DFT results

[r2SCAN meta-GGA] Li1 N3 in I4/mcm: directionally averaged hole effective mass (harmonic mean) = 1.295 m_0
[DFT (PBEsol)] Mo1 N1 in P6₃/mmc: electron-phonon resistivity at 300 K = 14.9 μΩ-cm
[PET-OMat-S (machine-learned potential)] Cd1 Hg1 Sb4 Sn2 in I4̄: formation enthalpy = 0.01 eV/atom
[r2SCAN meta-GGA] Fr6 S1 Se1 Te2 in P3: length of lattice vector a = 9.794 Å, cell parameter along the c axis = 6.074 Å, theoretical density = 5.608 g/cm³, nearest-neighbor distance averaged over all atoms = 3.432 Å
[TM] Be4 Cd1 Te5 in I4̄m2: average volume per atom = 24.2 Å3/atom
[MACE-MPA-0 (machine-learned potential)] Al1 H1 Na1 P1 in P6₃mc, at 5 gigapascals: average volume per atom = 15.4 Å3/atom
[DFT (PBEsol)] Ca2MgAu in Cmmm: length of lattice vector a = 5.130 Å, b-axis length = 5.136 Å, cell parameter along the c axis = 7.984 Å, theoretical density = 4.759 g/cm³, nearest-neighbor distance averaged over all atoms = 3.168 Å, average distance from Au to its 8 nearest neighbors = 3.079 Å
[PET-OMat-S (machine-learned potential)] Ca1 Ge1 Ni1 in P4/nmm: average volume per atom = 19.5 Å3/atom
[rVV10] F2 Pd1 S6 in C2/m: average volume per atom = 19.9 Å3/atom
[DFT (PBEsol)] Al1 Cu1 W2 in Pmmm (remark: doubtful): mean magnitude of the group velocity on the Fermi surface = 4.356 10⁵ m/s
[HISS+SOC] Hf2 Y1 in R3̄m: theoretical VBM–CBM gap = 0.00 eV
[DFT (PBEsol)] Mn1 O6 S1 Sr2 in Fm3̄m (remark: not the ground state): electron effective mass m* = 0.38 m_0
[BEEF-vdW] Ca1 Cs2 F2 H2 in I4/mmm: bulk modulus B0 = 20 GPa
[PET-OMAD-S (machine-learned potential)] Ba1 Ge2 La1 Ru2 in P4mm: lowest ω_opt(Γ) (< 0 if imaginary) = 81.53 cm^-1
[r²SCAN-L] Mo1 Rh1 V6 in Cmmm: average volume per atom = 13.6 Å3/atom
[vdW-DF-cx] Cd1 Mg2 Se4 Te2 Zn3 in P1: electron effective mass m* = 0.13 m_0
[HSE06 hybrid DFT] Ag1 As2 La1 Zn1 in P3m1, same cell size and shape as LaAgZnP₂: theoretical VBM–CBM gap = 0.61 eV
[PET-MAD-S 1.6 (machine-learned potential)] Ag1 Pd1 Sc1 in Cmcm, shear strain of +4.5% between the [010] and [100] directions: total energy per atom referenced to zero strain = 6.146 meV per atom, shear stress component = 2.462 GPa
[DFT (PBEsol)] ordered ZnS₀.₆Te₀.₄ in Imm2: lowest ω_opt(Γ) (< 0 if imaginary) = 47.45 cm^-1
[DFT (PBEsol)] Cd1 Hg4 S1 Se1 Te3 in Cm: shear sound speed (polycrystalline) = 1.390 km s⁻¹, elastic Debye temperature θD = 148.0 K
[BEEF-vdW] Au3 Ba2 Ga1 in Pmm2: formation enthalpy = -0.73 eV/atom
[rev-vdW-DF2] Hf1 Mo1 S3 Te1 in P3m1: bulk modulus B0 = 46 GPa
[HSE06 hybrid DFT] Cu1 Pd1 S2 in Pmna: theoretical VBM–CBM gap = 0.00 eV
[HSE06 hybrid DFT] L21 TiCu₂In: density of states within about 0.2 eV of the Fermi energy = 0.377 states/eV per atom, mean magnitude of the group velocity on the Fermi surface = 5.891 10⁵ m/s
[optB88-vdW] Ba2 Nb1 O6 Zr1 in Fm3̄m, at 6 gigapascals: density of states within about 0.2 eV of the Fermi energy = 0.213 states/eV per atom
[HSE06 hybrid DFT] As1 B4 P1 Sb2 in I4̄2m, (001) biaxial strain, ε = +1.5%: theoretical VBM–CBM gap = 1.24 eV
[rVV10] H1 I2 Y1 in P6₃/mmc: theoretical density = 5.308 g/cm³, nearest-neighbor distance averaged over all atoms = 2.737 Å, length of lattice vector a = 4.013 Å, cell parameter along the c axis = 15.42 Å, average Y-site bond length (3 nearest neighbors) = 2.317 Å
[SCAN] Ir1 Ni1 Si2 in Pmn2₁ (remark: doubtful: it includes the strain energy of another functional's geometry): formation enthalpy = -0.68 eV/atom
[HSEsol] Ir1 Nb2 Ru5 in Amm2: density of states within about 0.2 eV of the Fermi energy = 0.825 states/eV per atom
[DFT (PBEsol)] Au1 Cl4 K5 in C2/m: bulk modulus B0 = 17 GPa
[HISS+SOC] Cu1 Ti1 W1 in P4/nmm: density of states within about 0.2 eV of the Fermi energy = 0.378 states/eV per atom
[r²SCAN+D3(BJ)] H3 Li2 Rb1 in I4/mmm: theoretical VBM–CBM gap = 3.45 eV